Formula  Space group  System  Functional  Remark  Result
trigonal lithium copper arsenide Li₂CuAs  P3̄m1, #164  Cd_Li, 1 in 36  HSE06  -  density of states within about 0.4 eV of the Fermi level 0.046 states/eV per atom
tetragonal scandium manganese germanide Sc₂MnGe₂  P4/mbm, #127  -  HSE06  not the ground state  density of states within about 0.4 eV of the Fermi level 0.365 states/eV per atom; spin polarisation near the Fermi level -15.19 %; largest spin moment on one atom 4.356 μB
hexagonal La-Rh-Ga compound LaRhGa  P6₃/mmc, #194  V_La⁰, 24-atom cell  HSE06  doubtful: the average over energy may be far from the value at the Fermi level itself, and can even change the other way  density of states within about 0.4 eV of the Fermi level 0.576 states/eV per atom
hexagonal barium gallium silicide Ba₅Ga₅Si  P6̄m2, #187  -  PBEsol  -  density of states within about 0.4 eV of the Fermi level 0.456 states/eV per atom